Calculated properties

## β-SeO2 (space group Pmc21), As substituting for Se (site 1 of 2), 1 in 8
r2SCAN+rVV10 results
net spin magnetisation per cell: 1 Bohr magnetons
highest spin moment of any atom: 0.247 Bohr magnetons

## CsKSeF6 (space group P312), neutral Se interstitial, 27-atom cell
DFT-PBEsol results
net spin magnetisation per cell: 2 Bohr magnetons
highest spin moment of any atom: 1.381 Bohr magnetons

## K2MgH4Cr2O10 (space group P-1), vanadium on the Cr site, 1 of 6 replaced
r2SCAN+rVV10 results
net spin magnetisation per cell: 1 Bohr magnetons
highest spin moment of any atom: 0.648 Bohr magnetons

## Ga3AlNAs3 (space group Pm), neutral Ga vacancy (site 2 of 3), 32-atom cell
DFT-PBEsol results
remark: doubtful
net spin magnetisation per cell: 0.248 Bohr magnetons
highest spin moment of any atom: 0.035 Bohr magnetons

## monoclinic Cu2SiS3, vanadium on the Si site, 1 of 6 replaced
r2SCAN+rVV10 results
net spin magnetisation per cell: 1 Bohr magnetons
highest spin moment of any atom: 1.282 Bohr magnetons

## In2Al3P5 (space group Cm), neutral P monovacancy (V(P)) (site 3 of 5), simulation box of 30 atoms
N12 results
remark: doubtful
net spin magnetisation per cell: 0.219 Bohr magnetons
highest spin moment of any atom: 0.019 Bohr magnetons

## K3F2Br (space group Immm), Te on the Br site (Te(Br)), 1 of 5 replaced
DFT (r2SCAN) results
net spin magnetisation per cell: 1 Bohr magnetons

## 2H-tungsten disulphide (space group P63/mmc), Mg on the W site (Mg(W)), 1 of 8 replaced
r2SCAN+rVV10 results
remark: doubtful
net spin magnetisation per cell: 0.318 Bohr magnetons
highest spin moment of any atom: 0.068 Bohr magnetons

## ZrNb2MoS8 (space group P3m1), neutral antisite Mo on the Nb sublattice (Mo(Nb)) (site 2 of 2), simulation box of 36 atoms
DFT (r2SCAN) results
remark: doubtful
net spin magnetisation per cell: 3.025 Bohr magnetons

## BeZnS2 (space group I-42d), Ga on the Zn site (Ga(Zn)), 1 of 8 replaced
DD-r2SCANH results
remark: doubtful
net spin magnetisation per cell: 0.500 Bohr magnetons
highest spin moment of any atom: 0.165 Bohr magnetons

## Y2CI2 (space group P-3m1), neutral C monovacancy (V(C)), simulation box of 45 atoms
DFT (LDA) results
remark: doubtful
net spin magnetisation per cell: 0.002 Bohr magnetons

## magnesium selenate (space group Pnma), P on the O site (P(O)) (site 3 of 3), 1 of 32 replaced
DFT-PBEsol results
net spin magnetisation per cell: 1 Bohr magnetons
highest spin moment of any atom: 0.384 Bohr magnetons

## Co3Ga2Ge (space group Cmmm), neutral Ge monovacancy (V(Ge)), simulation box of 24 atoms
DFT-PBEsol results
remark: doubtful
net spin magnetisation per cell: 0.456 Bohr magnetons

## InGa5Al2N8 (space group C222), neutral Ga monovacancy (V(Ga)) (site 2 of 3), simulation box of 32 atoms
DFT (LDA) results
net spin magnetisation per cell: 3 Bohr magnetons
highest spin moment of any atom: 0.736 Bohr magnetons

## BeTe (space group F-43m), Sn substituting for Te, 1 in 27
TASK results
net spin magnetisation per cell: 1.978 Bohr magnetons
highest spin moment of any atom: 0.585 Bohr magnetons

## BaHBr2 (space group P2/m), neutral H monovacancy (V(H)), simulation box of 32 atoms
PBEsol+D3(BJ) results
net spin magnetisation per cell: 1 Bohr magnetons
highest spin moment of any atom: 0.883 Bohr magnetons